Computed values

According to r2SCAN meta-GGA, orthorhombic YB<sub>3</sub>O<sub>6</sub>(100) (Ibam) (terminated by 2 O, with B beneath) has a surface energy of 0.71 J/m2.
At the r2SCAN meta-GGA level, tetragonal Zr<sub>2</sub>Sr<sub>3</sub>O<sub>7</sub>(100) (I4/mmm) (Zr2Sr3O7-terminated, with Zr2Sr3O7 beneath) shows a surface energy of 1.02 J/m2.
At the r2SCAN+rVV10 level, the (001) surface of SrLaO (C2/m) (ending in LaO over Sr, Sr, LaO and LaO) shows a surface energy of 0.60 J/m2.
According to r2SCAN meta-GGA, monoclinic Ta<sub>6</sub>S(100) (Ta-terminated, with Ta and TaS beneath) has a surface energy of 2.24 J/m2.